Calculated properties

r2SCAN gives Nd2AuP3 (Pnma) an electric field gradient Vzz at Au of 33.9 ×10²¹ V/m², an Au-site field-gradient asymmetry parameter of 0.32, a magnitude of CQ(Au) of 449 MHz and a highest NQR transition frequency for Au of 228 MHz. r2SCAN gives V2PtGe (P4/mmm) an electric field gradient Vzz at Pt of -31.3 ×10²¹ V/m² and a Pt-site field-gradient asymmetry parameter of 0.00. r2SCAN predicts that TaNbRhPt (Pmmm) has an electric field gradient Vzz at Ta of 2.34 ×10²¹ V/m², a Ta-site field-gradient asymmetry parameter of 0.08, a magnitude of CQ(Ta) of 179 MHz, a highest NQR transition frequency for Ta of 38.4 MHz and a Nb-site field-gradient asymmetry parameter of 0.37. r2SCAN gives Ba2AuAl7 (P-4m2) an electric field gradient Vzz at Au of -10.1 ×10²¹ V/m² and an Au-site field-gradient asymmetry parameter of 0.00. r2SCAN gives NiIrSn4 (P4/mmm) an electric field gradient Vzz at Ir of 4.72 ×10²¹ V/m² and an Ir-site field-gradient asymmetry parameter of 0.00. r2SCAN gives Ru3IrGa4 (Pmmm) an electric field gradient Vzz at Ir of 8.45 ×10²¹ V/m², an Ir-site field-gradient asymmetry parameter of 0.21, a magnitude of CQ(Ir) of 167 MHz and a highest NQR transition frequency for Ir of 84.0 MHz. r2SCAN predicts that KTlOs2O8 (C2/m) has an electric field gradient Vzz at Os of -16.2 ×10²¹ V/m², an Os-site field-gradient asymmetry parameter of 0.40, a magnitude of CQ(Os) of 337 MHz and a highest NQR transition frequency for Os of 173 MHz. r2SCAN predicts that Ba3PtZn3 (C2/m) has an electric field gradient Vzz at Pt of -15.6 ×10²¹ V/m² and a Pt-site field-gradient asymmetry parameter of 0.96. r2SCAN gives CaScOsO6 (P-31c) an electric field gradient Vzz at Os of 7.93 ×10²¹ V/m², an Os-site field-gradient asymmetry parameter of 0.00, a magnitude of CQ(Os) of 165 MHz and a highest NQR transition frequency for Os of 82.4 MHz. r²SCAN+rVV10 predicts that PdPtBi6 (R-3) has an electric field gradient Vzz at Pt of -0.54 ×10²¹ V/m² and a Pt-site field-gradient asymmetry parameter of 0.00. r2SCAN gives AgCuIrF6 (P42nm) an electric field gradient Vzz at Ir of -12.4 ×10²¹ V/m², an Ir-site field-gradient asymmetry parameter of 0.70, a magnitude of CQ(Ir) of 245 MHz and a highest NQR transition frequency for Ir of 132 MHz. r²SCAN+rVV10 gives C12H18ClIrO (P-1) an electric field gradient Vzz at Ir of 28.8 ×10²¹ V/m², an Ir-site field-gradient asymmetry parameter of 0.58, a magnitude of CQ(Ir) of 568 MHz, a highest NQR transition frequency for Ir of 300 MHz, an electric field gradient Vzz at O of -1.02 ×10²¹ V/m² and an O-site field-gradient asymmetry parameter of 0.13.